Computed values

## orthorhombic sodium nitrite (NaNO2) in Imm2, orthorhombic, -0.8% [010] uniaxial strain
DFT-PBEsol results
energy relative to the unstrained structure: 0.183 meV atom⁻¹
uniaxial stress σ (positive in tension): -0.425 GPa

## orthorhombic HfZr2TiN4 in Pmm2, orthorhombic, -0.75% [100] uniaxial strain
DFT-PBE results
lattice parameter a: 3.162 angstrom
b-axis length: 4.519 angstrom
length of lattice vector c: 6.394 angstrom
D_calc: 8.448 g/cm³
mean nearest-neighbor separation: 2.217 angstrom
minimum first-shell coordination distance d_min of Ti: 2.183 angstrom

## hexagonal titanium aluminide (TiAl) in P-6m2, hexagonal, at 4 gigapascals
AM05 results
lowest Γ-point phonon frequency excluding acoustic modes (imaginary reported as negative): 190.3 1/cm

## tetragonal Y3Si6N11 in P4bm, tetragonal, -2% [001] uniaxial strain
DFT-PBE results
CBM effective mass: 1.89 mₑ